[r2SCAN+rVV10] orthorhombic CdMgAs4 [F222, No. 22]: bulk elastic modulus = 46 GPa
[Boltzmann equation in r2SCAN+U] rhombohedral MnCo2MgO6 [R3, No. 146], temperature: 300 (remark: without scattering by spins): mean phonon thermal conductivity κ_ph at 300 K calculated using r2SCAN with a Hubbard U correction = 33.1 W m-1 K-1, smallest principal value of the lattice thermal conductivity tensor at 300 K from the Boltzmann transport equation with r²SCAN+U = 32.40 W m-1 K-1, κ_L,max/κ_L,min at 300 K from the r²SCAN+U phonon BTE = 1.07
[DFT-r2SCAN] monoclinic AlZnP2N5 [Cm, No. 8], (100) face (remark: may be polar): surface formation energy = 1.64 J m⁻²
[DFT-r2SCAN] orthorhombic WGdN3 [Pna21, No. 33]: mass per unit volume = 10.40 g/cm³, decomposition energy ΔE_d (compound minus competing phases) = 5 meV per atom, E_coh = 6.43 eV atom⁻¹
[r2SCAN, with independent particles] Hf3W2Si3B [P63/mcm]: Im(ñ) of the film at 365 nm = 2.54, film n at 365 nm = 2.84
[DFT-HSE06] monoclinic Sr2Ba3Ge2N6 [C2/m, No. 12]: V/N = 19.2 Å³/atom
[HSE06 with spin-orbit coupling] triclinic LuBiB15C11N15H26Te3 [P1, No. 1]: spin splitting at the bottom of the conduction band with the HSE06 hybrid functional = 163 meV, conduction-band Δ_SO (HSE06+SOC) = 1.798 eV
[DFT-r2SCAN] orthorhombic Ni3Ho2Si5 [Ibam, No. 72] (remark: 4f moments left out): magnetization M = 0.00 μ_B/atom
[r2SCAN+rVV10] orthorhombic Bi3Rh [Pnma, No. 62]: heat of formation = -0.13 eV atom⁻¹
[G₀W₀@r2SCAN] hexagonal Mo2N [P63/mmc, No. 194]: τ_e at 2 eV (G₀W₀) = 7.0 fs, hot-electron inelastic mean free path at 2 eV calculated with G0W0 = 3.5 nm, hot-electron inelastic mean free path at 5 eV calculated with G0W0 = 0.6 nm, inelastic lifetime τ of 2 eV holes in the G0W0 approximation = 5.9 fs, hole IMFP at 2 eV (G0W0) = 1.6 nm
[r2SCAN+DMFT at 600 K with no U on the anions, paramagnetic, from the conductivity under 0.5 eV] rhombohedral Ti3Ca2N5 [R-3m, No. 166], double counting: following, bands: r2scan, kelvin: 600, wavelength: 5000: DMFT plasma frequency from the optical conductivity below 0.5 eV = 2.73 eV
[HSE06+D3] monoclinic WGa8O12Se2 [Pm, No. 6]: computed bandgap energy = 2.05 eV
[DFT-r2SCAN] trigonal Cd6MgCaBaP6 [P312, No. 149]: magnetization M = 0.00 μ_B/atom
[r2SCAN+rVV10] rhombohedral HfPd2S6 [R-3m, No. 166]: mass per unit volume = 5.40 g/cm³, decomposition energy ΔE_d (compound minus competing phases) = 83 meV per atom, E_coh = 4.54 eV atom⁻¹
[r2SCAN+rVV10] orthorhombic In2ScS4 [Cmmm, No. 65]: bulk elastic modulus = 64 GPa
[DFT-r2SCAN] MgAl4Ti5N10 [P3m1]: V/N = 9.9 Å³/atom
[DFT-r2SCAN] cubic CoV6Si [Pm-3, No. 200]: mass per unit volume = 6.49 g/cm³, decomposition energy ΔE_d (compound minus competing phases) = 30 meV per atom, E_coh = 4.98 eV atom⁻¹, density of states at the Fermi energy = 1.28 per eV per atom
[r2SCAN+rVV10] Rb3Ag2GaS4 [P21/c]: mass per unit volume = 3.77 g/cm³, decomposition energy ΔE_d (compound minus competing phases) = 30 meV per atom, E_coh = 3.37 eV atom⁻¹
[r2SCAN+rVV10] trigonal Sn2As [P-3m1, No. 164]: charge-current spin polarization P_j (majority spin positive) = 0.00 %, √⟨v_F²⟩ = 12.69 10⁵ m/s, ħω_p (minimum over directions) = 8.31 eV, ρ × λ = 8.9 10⁻¹⁶ Ω m², best-axis ρλ product = 8.1 10⁻¹⁶ Ω m², resistivity scaling figure of merit ρ_0 × λ (worst axis) = 9.4 10⁻¹⁶ Ω m²
[r2SCAN+U] NiMnAl2O6 [R3]: magnetization M = 0.10 μ_B/atom
[DFT-r2SCAN] hexagonal TiGe2 [P6222, No. 180], (11-21) face: surface formation energy = 1.35 J m⁻²
[DFT-r2SCAN] monoclinic Ir2Sb5As [C2/m, No. 12], (001) face: vacuum work function = 4.63 eV
[PBEsol, for the best-conducting or the mean polarisation] CsCl-type CuLu, wavelength: 555, thickness: 10 (remark: above a zero of ε1 at 2.95 eV that is too damped to count): energy of the first plasmon for the polarisation of highest conductivity or averaged over polarisations = 11.24 eV
[r2SCAN+rVV10] orthorhombic SiAs2 [Pbam], no spin: mass per unit volume = 4.25 g/cm³, E_coh = 3.75 eV atom⁻¹ [experiment: SiAs2 (Pbam): density 4.3 g/cm³]